With hybrid DFT (HSE06), we obtain for a substitutional Pt impurity at the Ga site in β-Ga2O3 (No. 12) (charge 0, spin 1/2, on the Ga site with 6 O at a mean 2.00 Å, about C1 symmetry, nucleus: O with 2 Ga at 1.81 to 1.89 Å and 1 Pt at 2.23 Å, 2.23 Å from the atom with the most spin) a site-projected net spin of p character (PAW sphere) of 0.134 electrons. With hybrid DFT (HSE06), we obtain for Ti on Hf's site next to Zr on Hf's site in HfO2 (Pca21) (charge +1, spin 1/2, about C1 symmetry, nucleus: O with 2 Hf at 2.14 to 2.26 Å, 1 Ti at 2.15 Å and 1 O at 2.30 Å, with the most spin) (remark: a lower, rearranged state exists; the electron may be partly the host's own) a site-projected net spin of p character (PAW sphere) of 0.528 electrons. Calculations on a C–Mg defect pair (C(B)–Mg(B)) in h-BN (No. 194) (at the measured lattice, charge +1, spin 1/2, about C1 symmetry, nucleus: N with 2 B at 1.40 to 1.41 Å and 1 Mg at 1.94 Å, 2.66 Å from the atom with the most spin) with hybrid DFT (HSE06) yield a site-projected net spin of p character (PAW sphere) of 0.189 electrons. With hybrid DFT (HSE06), we obtain for a Mg–N defect pair (Mg(Al)–N(O)) in α-Al2O3 (charge -1, spin 1/2, about C1 symmetry, nucleus: O with 3 Al at 1.82 to 1.92 Å and 1 Mg at 1.97 Å, 2.88 Å from the atom with the most spin) a site-projected net spin of p character (PAW sphere) of 0.015 electrons.